Calculations on a P-on-Si substitution (PSi) (site 8 of 10) in SnGeSi10 (#25) (1 out of 20) with AM05 (remark: doubtful: it includes the strain energy of another functional's geometry) yield a substitution energy of 0.05 eV.

With GGA-PBEsol, we obtain for the (11-20) ordered Zr0.5Ti0.5B2 surface (#191) (d_slab = 9.3 Å) a computed band gap of 0.00 eV.

Calculations on TiMo2S3Se3 (#8) with r2SCAN+D3(BJ) yield a volume of 19.4 Å³/atom.

With r²SCAN, we obtain for RhPtAl2 (#65) a lattice constant a of 5.746 Å, a lattice constant b of 6.580 Å and a lattice constant c of 2.923 Å.

Calculations on Y2Ge3N4O3 (P-421m) with GGA-PBEsol yield a hole mass (harmonic mean over directions) of 1.815 m_e, a shear modulus (Hill average) of 70.49 GPa, a Young's modulus (Hill average) of 180.9 GPa, an elastic constant C11 of 239.3 GPa and an elastic constant C12 of 116.7 GPa.

Calculations on neutral O at an interstitial site (O_i) in ordered In0.5Ga0.5F3 (#163) (supercell size: 48 atoms, reference: pure elements) with r2SCAN+D3(BJ) (remark: doubtful: the cell isn't fully relaxed) yield a formation energy of 2.85 eV.

Calculations on the (100) BeCdSe2 surface (#31) (d_slab = 5.8 Å) with HISS yield an ionization energy of 6.79 eV.

With HSE, we obtain for MnFe4Ge3 (#229) a net magnetic moment of 1.54 μB/atom.

Calculations on a neutral Se vacancy (VSe) (site 2 of 2) in ordered MoS0.25Se0.5Te1.25 (#156) (36 atoms/cell) with HSE (remark: doubtful) yield a net spin moment of the cell of 0.500 μB and a largest spin moment on one atom of 0.172 μB.

With GGA-PBEsol, we obtain for the (100) Be3ZnO4 surface (#121) (d_slab = 6.0 Å) an electron affinity of 6.43 eV.

Calculations on the (001) Zr2MoSi6 surface (#21) (d_slab = 20.0 Å) with HISS+SOC yield a work function of 3.26 eV.

Calculations on SrHfZr2N4 (R3m) with r²SCAN yield a lattice constant a of 3.284 Å and a lattice constant c of 33.64 Å.

Calculations on the (100) surface plane of sodium aluminum iodide (NaAlI4) (#82) (d_slab = 17.8 Å) with GGA-PBEsol yield an ionization energy of 6.48 eV.

With GGA-PBEsol, we obtain for Mn2TiCrTe6 (R3) a lattice constant a of 6.756 Å and a lattice constant c of 17.62 Å.

With LDA, we obtain for neutral interstitial Al (Al_i) in CaCuAl (#139) (30 atoms/cell) a density of states within about 0.4 eV of the Fermi level of 0.391 states/eV per atom.

Calculations on an ultrathin sheet of ordered HfS1.4Se0.6 (#8) (1L) with HISS yield an electron affinity of 4.85 eV.